At the GGA-PBEsol level, a random distribution of Al on the Si sublattice of TiSi2 (Fddd) (4% of Si sites, equivalent to 2.9 per 100 total lattice sites) shows a typical nearest-neighbour Al–Al separation of 4.81 Å, a typical distance d(Al–Ti) to the closest Ti atom of 2.60 Å, a typical distance d(Al–Si) to the closest Si atom of 2.55 Å, a typical nearest-neighbour Ti–Ti separation of 3.15 Å, a typical distance d(Ti–Si) to the closest Si atom of 2.54 Å and a typical nearest-neighbour Si–Si separation of 2.52 Å.
At the PBEsol ΔSCF on r²SCAN geometries level, yttrium on the zirconium site adjacent to fluorine on the oxygen site in zircon-type ZrSiO4 (charge 0, atom: Y with 7 O at 2.16 to 2.40 Å and 1 F at 2.33 Å, part of the defect) (remark: such values missed their lab check, which had only other elements) shows a ΔEB(Y 3d) relative to Y_Zr (q = -1) of 0.56 eV.
At the RPBE//rev-vdW-DF2 level, the reaction Ru(C6H6)(chd)* → Ru(cyclo[CCHCHCHCHCH])(chd)* + H* on Ru(10-15) precovered with 5.9 CO per nm² (1.69 nm² cell, chd: 1,3-cyclohexadiene) shows a transition-state energy relative to that on the clean surface, both referenced to the gas phase of 1.25 eV.
According to RPBE//rev-vdW-DF2, the decomposition of adsorbed SiBr3CH3 to adsorbed SiBr2CH3 and adsorbed Br on the silicon-terminated (10-11) face of hexagonal MoSi2 (remark: the surface itself rearranges) has an apparent activation energy relative to the gas-phase reactant of 1.33 eV.
At the r²SCAN with semicore states level, an In atom (bonded to 5 O at 2.03 to 2.57 Å) in amorphous In-Ga-Zn oxide (In:Ga:Zn = 2:1:3) (defect-free, quenched sample 6) (remark: such values missed their lab check, which had only other elements; a learned potential made the glass) shows a C_Q (e²qQ/h) of ¹¹⁵In of -294 MHz.
According to harmonic transition-state theory on optB88-vdW//rev-vdW-DF2, the splitting of Al(CH3)Cl* into AlCl* and CH3* on the Ni2Al3(10-11) surface with aluminum as the outermost layer (remark: the same calculation in rev-vdW-DF2 missed its lab check on barriers; the barrier may be too low, as DFT didn't follow the whole path) has a log10 k_fwd (s⁻¹) at 200 °C of 7.7, a log10 k_fwd (s⁻¹) at 300 °C of 8.5, a log10 k_fwd (s⁻¹) at 400 °C of 9.1 and a log10 of the backward rate constant in site⁻¹ s⁻¹ at 300 °C and unit coverages of 5.2.
At the HISS level, a hydrogen interstitial adjacent to silicon on the aluminum site in alpha-Al2O3 (R-3c) (net spin moment: 1 μB for charge -1, 0 μB for charge -2, metastable defect configuration for charge -2) (remark: such values missed their lab check) shows an E_rel (q = -1, from the q = -2 geometry) of 1.89 eV, a Huang–Rhys factor in charge state -1, starting from the geometry of charge state -2 of 25, an effective phonon energy at charge -1, -1/-2 configuration coordinate of 69 meV, an E_rel (q = -2, from the q = -1 geometry) of 1.95 eV, a Huang–Rhys factor in charge state -2, starting from the geometry of charge state -1 of 27 and an effective phonon energy at charge -2, -1/-2 configuration coordinate of 67 meV.
At the HSE level, Ge adsorbed on free-standing single-layer h-BN (remark: not checked against measurements) shows a binding energy of the free neutral atom to the sheet (positive if bound) of 0.36 eV.
At the HSE06 ΔSCF on r²SCAN+rVV10 geometries level, a C atom (in a molecule with no bond to the surface; bonded to H, 2 C and Ru; one of 10 alike) of intact adsorbed RuCp2 on amorphous InGaZnO4 with 6.9 OH per nm² (coverage 0.86 per nm²) (remark: its lab check passed, but had no case like this; one small patch, and a learned potential made the glass; the surface is metastable, as it has a lower form) shows a C 1s binding energy (referenced to the vacuum level of the adsorbate-free surface, calibrated to one measured line) of 289.71 eV.
At the optB88-vdW on rev-vdW-DF2 geometries level, an ordered monolayer of the thiol C7H8S (R-SH → RS* + ½ H2, R = benzyl) on bare Al(111) substrate (3.63 molecules/nm², 1 per cell) (remark: not checked against measurements; noisy by about 0.05 eV) shows a bare-surface work function Φ0 of 4.23 eV.
At the HSE level, an N vacancy near the interface of pseudomorphic Al0.5Ga0.5N on GaN(0001) (in GaN, 1.6 Å from interface 1 (GaN (0001), Ga face, against Al0.5Ga0.5N), 4 Ga neighbours) (remark: one site in one model) shows a M_tot (spin) for charge state +3 of 0.00 μ_B and a shortest Ga-Ga distance across the vacancy in charge state +3 of 3.88 Å.
According to r²SCAN on HSE06 geometries, the oxygen vacancy adjacent to calcium on the gallium site in β-Ga2O3 (charge +3, spin 1, on the Ga site with 4 O at a mean 1.84 Å and the O site with 3 Ga at a mean 1.91 Å, about C1 symmetry, nucleus: Ga with 6 O at 1.92 to 2.07 Å, 2.07 Å from the atom with the most spin, mean of 2 alike) (remark: the isotropic part lacks core polarization; in a test radical the isotropic part was over 25% off the all-electron value) has a gallium-69 contact hyperfine constant of -24.5 MHz and a dipolar hyperfine coupling T(⁶⁹Ga) (A∥ = A_iso + 2T) of -0.31 MHz.
At the LAK on r²SCAN geometries level, an O atom (bonded to 1 In and 2 Ga; 2.60 Å from the defect) at an O vacancy holding one H (charge -1; as H on metal; the missing O was bonded to 1 In and 3 Ga; nearest metals Ga at 1.4 Å, Ga at 2.0 Å, Ga at 2.3 Å, In at 3.1 Å and Ga at 3.3 Å) in a-In-Ga-O (cation ratio In:Ga = 1:2) (remark: such values missed their lab check; a learned potential made the glass; metals trap two of the electrons, and in HSE06 such forms are almost never as stable as charge +1) shows a ¹⁷O QCC (C_Q) of 3.99 MHz.
At the r²SCAN level, titanium on the silicon site adjacent to oxygen on the carbon site in 4H-SiC (P63mc) (lowest-energy configuration for each charge state) (remark: not checked against measurements) shows a relaxation volume of the defect with charge +2, electron chemical potential at the VBM of 2.9 Å³, a charge-state +2 relaxation volume, Fermi level pinned to the conduction band edge of 3.6 Å³, a sensitivity of the defect formation energy to biaxial tensile strain in the (001) plane, charge state +2, electron chemical potential at the VBM of -200 meV/%, a dE_f/dε for uniaxial stress ∥ [100] (ε > 0 in tension, q = +2, EF = E_VBM, min. over orientations) of -101 meV/% and a formation energy change per unit tensile strain under [100] uniaxial stress, highest value over orientations, q = +2, EF at the valence band maximum of -39 meV/%.
At the HSE level, a hydrogen interstitial in B3 AlP (q = -1) (remark: rough, as an atom is too loosely held to be harmonic) shows a smallest eigenvalue of the on-site force-constant matrix of H of 2.4 eV/Å², a middle eigenvalue of the on-site force-constant matrix of H of 3.1 eV/Å² and an on-site force constant of H along the stiffest direction of 3.4 eV/Å².
According to r²SCAN+rVV10 on rescaled rev-vdW-DF2 geometries, a layer of atomic O on the Si-terminated TaSi2(10-12) surface (9.8 O atoms/nm²) (remark: the same calculation in rev-vdW-DF2 missed its lab check on pure metals; metastable, as a structure with one of the layer's atoms under the surface lies lower) has an average binding energy per O with μ_O = E(H2O, g) − E(H2, g), negative if exothermic of -1.57 eV.
According to HSE, zirconium on the yttrium site adjacent to silicon on the yttrium site in cubic Y2O3 (charge +1, spin 1/2, on the Y site with 6 O at a mean 2.28 Å and the Y site with 6 O at a mean 2.28 Å, about C1 symmetry, nucleus: Y with 6 O at 2.21 to 2.66 Å, 3.98 Å from the atom with the most spin) (remark: hardly checked against measurements for such a metal; this charge is never the stable one; the isotropic part lacks core polarization) has a ⁸⁹Y Fermi contact coupling a_iso of -33.2 MHz and an axial component b of the ⁸⁹Y hyperfine tensor (where A∥ = a + 2b) of -3.08 MHz.
At the PBEsol + non-self-consistent spin-orbit coupling on rescaled r²SCAN geometries level, a freestanding 1.08-nm-thick (0001)-oriented thin film of Os (P63/mmc) (5 layers of atoms, upper face decorated with ordered nitrogen adatoms (7.7 nm⁻²), J ∥ [11-20], T = 300 K) (remark: not checked against measurements) shows a width-normalized ballistic conductance of 14.2 G₀/nm, a ballistic electrical conductance divided by cross-section area of 1.02 ×10¹⁵ S/m², a ballistic conductance per unit area relative to bulk of 0.904, a CRTA conductivity divided by the bulk value at identical τ of 0.565 and a ballistic conductance normalised by that of the bare film for the same transport direction of 0.677.
According to DFT-LDA, polar Pca2₁ Hf0.5Zr0.5O2 containing Tb on 6.25% of cation sites together with compensating O-site vacancies on 1.56% of O sites (no applied stress, one quasirandom Hf15Zr15Tb2O63 supercell, lowest-energy route found for polarity inversion of 32 f.u., path unconstrained) (remark: not checked against measurements) has a ferroelectric switching energy barrier of 34.9 meV per formula unit.
At the r²SCAN+rVV10//rev-vdW-DF2 level, the reaction TiCpCl3* → Ti(cyclo[CCHCHCHCH])Cl3* + H* on Al-terminated γ-TiAl(110) precovered with 3.7 CH3CH(CH2)CH3 per nm² (1.37 nm² of surface per periodic cell) (remark: the same calculation in rev-vdW-DF2 missed its lab check on clean surfaces' barriers; the surface itself rearranges; the energy of spin polarization is rev-vdW-DF2's; the layer rearranges into a higher form than its reference, and a lower one may exist; may include a further rebuilding of the surface; the slab's lower magnetic state isn't used) shows a forward barrier Ea,fwd, referenced to the adsorbed reactant of 1.87 eV and an apparent activation energy relative to the gas-phase reactant of 1.33 eV.
At the r²SCAN on r²SCAN+rVV10 geometries level, one H2 molecule in LaAlO3 (amorphous) (lowest-energy interstitial site of one cell, centre 2.58 Å from the nearest pristine host atom, shortest contact with the host H···O 2.27 Å) (remark: not checked against measurements; a learned potential made the glass) shows a gas insertion energy E_ins (w.r.t. the free gas, negative for binding) of 0.06 eV.
According to r²SCAN, the recoil ejection of O from the surface of bare hexagonal La2O3(0001) (momentum imparted along the outward normal to the topmost atom, O, held to the surface by 3 O-La bonds, 1.20 nm² surface cell at 0 K) (remark: not checked against measurements) has a vertical dissociation energy for removing a neutral oxygen atom at fixed geometry of 9.69 eV.
At the ωB97X-D3(BJ) level, the homogeneous gas-phase Nb((CH3)3CN)(N(CH3)2)3 + Si2H6 reaction producing Nb(SiH3NC(CH3)3)(N(CH3)2)3(SiH3) shows an entropy of reaction at 298 K and 1 bar of -199.6 J/(mol K) and a ΔZPE of reaction of 15.5 kJ mol⁻¹.
According to r²SCAN, an O atom (bonded to 2 In, 1 Ga and 1 Zn; 3.46 Å from the defect) at an O vacancy (charge 0; the missing O was bonded to 1 In, 1 Ga and 1 Zn; nearest metals Ga at 1.7 Å, Zn at 1.7 Å, In at 2.9 Å, Ga at 3.1 Å and Ga at 3.2 Å) in amorphous In-Ga-Zn oxide (In:Ga:Zn = 1:2:1) (remark: not checked against measurements; a learned potential made the glass; includes a lasting rearrangement of the glass; with the core hole its sign may differ) has an initial-state ΔBE(O 1s) vs. the O mean in the defect-free film of -0.07 eV and an O 1s binding energy shift without final-state effects, relative to the same atom in the absence of the defect of 0.04 eV.